DFT results

CuPtSr2 [P63/mmc, no. 194], +3% biaxial strain in the (0001) plane; r2SCAN-L; electronic density of states near the Fermi level (within about 0.2 eV) 0.686 states/eV per atom
Co2PdSi5Ti [P3m1, no. 156]; GGA-PBEsol; electronic density of states near the Fermi level (within about 0.2 eV) 0.448 states/eV per atom
L12 Ni3Sn [Pm-3m, no. 221], +1% biaxial strain in the (001) plane, other dimensions held; OFR2 (remark: doubtful: the average over energy may be far from the value at the Fermi level itself, and can even change the other way); electronic density of states near the Fermi level (within about 0.2 eV) 0.702 states/eV per atom
GaMg4Sn5 [P4/mmm, no. 123]; r²SCAN; electronic density of states near the Fermi level (within about 0.2 eV) 0.405 states/eV per atom